First-principles data

Formula  Symmetry  Case  Method  Remark  Result
beta-silicon nitride  -  substitutional selenium on the nitrogen site, 3-fold Si-coordinated N site, mean distance 1.73 Å, total magnetic moment 0 μB for q = +1 and 1 μB for q = 0, metastable configuration for q = +1  DD-r2SCAN  one charge is never the lowest (negative U); one vibration describes it poorly; from an extrapolated curve; such values missed their lab check  Huang Rhys factor (charge 0, from the geometry of charge +1) 60
alpha-quartz SiO2  P3221  interstitial C, net spin 0 μB at charge +2 and 1 μB at charge +1  HSE  the same atoms are lower as another defect; one charge is never the lowest (negative U); one vibration describes it poorly; such values missed their lab check  Huang Rhys factor (charge +2, from the geometry of charge +1) 64; effective phonon energy (charge +2, along the +2/+1 configuration coordinate) 58 meV; Huang Rhys factor (charge +1, from the geometry of charge +2) 45; effective phonon energy (charge +1, along the +2/+1 configuration coordinate) 50 meV
baddeleyite-type hafnium oxide  -  nitrogen interstitial, overall spin moment 0 μB when the defect charge is -1, 1 μB when it is -2  DD-r2SCAN  a lower electronic state was found; one charge is never the lowest (negative U); one vibration describes it poorly; from an extrapolated curve; such values missed their lab check  Huang Rhys factor (charge -2, from the geometry of charge -1) 100